According to SevenNet-l3i5 (machine-learned potential), HfTi3Si4 (space group Pmmm) (+4.5% (010) biaxial strain, out-of-plane dimension fixed) has an E_strain of 54.91 meV atom⁻¹ and an average in-plane stress (σ_xx + σ_yy)/2 (tensile > 0) of 11.42 GPa.